Computed values

Crystal & Case & Method & Remark & Result & experimental value \\
\hline
interface between crystalline vanadium and a-Al2O3, with 4.5 O/nm² at the interface & - & r²SCAN & a learned potential made the glass & work function Φ of the detached electrode 4.663 eV; W_sep (unrelaxed) 2.415 J/m² & - \\
I-42d cadmium silicon arsenide (101) with an I-42d cadmium tin phosphide (101) overlayer & - & r²SCAN+rVV10 & not checked against measurements & VBM of the film relative to the substrate -0.13 eV; CBM of the film relative to the substrate -0.41 eV & - \\
PdSn3 deposited on O-terminated diamond(111) & - & r²SCAN with HSE06 band edges & this method failed its lab check & electron Schottky barrier 4.18 eV; hole Schottky barrier 1.12 eV & - \\
MoSi2N4/WSTe van der Waals heterostructure & - & HSE06 with r²SCAN's spin-orbit shift & - & calculated bandgap of the bottom layer 1.649 eV; calculated bandgap of the top layer 2.396 eV & - \\
Pm-3n V3Sb(100)/Cmce potassium peroxide (110) interface & - & r²SCAN+rVV10 & - & minimum atom–atom distance between film and substrate 1.73 Å; interface dipole (ID) 3.27 eV & - \\
Cmcm strontium pyrotantalate (010) with a Pnma antimony trisulfide (100) overlayer & - & r²SCAN+rVV10 with HSE06 band edges & - & VBM of the film relative to the substrate 1.72 eV; CBM of the film relative to the substrate -0.85 eV & - \\
Cmcm Ca3VN3(010)/P41212 silica(101) interface & - & r²SCAN+rVV10 & - & minimum atom–atom distance between film and substrate 2.00 Å; interface dipole (ID) -3.99 eV & - \\
aluminum deposited on indium arsenide (110) & - & r²SCAN with HSE06 band edges & this method failed a lab check: a barrier's change between two contacts on one III–V crystal; this method failed a lab check: a barrier's change between two nitrides or other such compounds on Si or Ge & electron Schottky barrier -0.49 eV; hole Schottky barrier 0.74 eV & Al on InAs: Schottky barrier for holes = 0.38 eV ((110) face, 80 K, p-type, atomically clean or etched surface) \\
Fm-3m tantalum carbide (100)/Fm-3m lutetium nitride (100) interface & - & r²SCAN+rVV10 & - & minimum atom–atom distance between film and substrate 2.03 Å; interface dipole (ID) 0.89 eV & - \\
Cmcm CaAg(001) on an I-42d copper indium diselenide (110) substrate & - & r²SCAN+rVV10 with HSE06 band edges & this method failed a lab check: a barrier's change between two metals on one substrate & electron Schottky barrier -0.17 eV; hole Schottky barrier 0.92 eV & - \\
InAs0.0625P0.9375/In0.3125Al0.6875As, coherently strained to (001)-oriented InP & - & HSE06 + SOC & - & CBM of the second layer relative to the first layer 0.517 eV; VBM of the first layer relative to the second layer -0.117 eV; calculated bandgap of the first layer 1.309 eV; calculated bandgap of the second layer 1.709 eV & - \\
Pm-3m TaIr3(100)/Cmcm nickel monoboride (110) interface & - & r²SCAN+rVV10 & - & ideal work of separation (W_sep) 4.51 J/m²; minimum atom–atom distance between film and substrate 2.14 Å; Φ(film) − Φ(substrate) 0.16 eV & - \\
R-3m PdCoO2(01-12)/Ibam silicon diselenide (010) interface & - & r²SCAN+rVV10 & this method failed a lab check: work of separation & ideal work of separation (W_sep) 0.56 J/m² & - \\
R32 trinickel diselenide (10-11) on a C2/m aluminum niobate (001) substrate & - & r²SCAN+rVV10 with HSE06 band edges & this method failed a lab check: a barrier's change between two metals on one substrate & electron Schottky barrier 0.73 eV; hole Schottky barrier 4.38 eV & - \\
In substituting for Si at the WSi2(110)/Si(111) interface & 1.95 × 10¹⁴ atoms per square centimeter & HSE06 & the contact is strongly strained; an idealized interface; the same calculation in r2SCAN failed its lab check & ΔE_seg (bulk Si → interface) -1.10 eV; ΔE_seg (WSi2 bulk → interface) -2.43 eV; impurity energy in bulk WSi2 relative to bulk silicon 1.32 eV & - \\
P substituting for Si at the TiSi(111)/Si(001) interface & 1.12 × 10¹⁴ atoms per square centimeter & HSE06 & an idealized interface; the same calculation in r2SCAN failed its lab check & ΔΦ_Bn (doped − undoped) -0.02 eV & - \\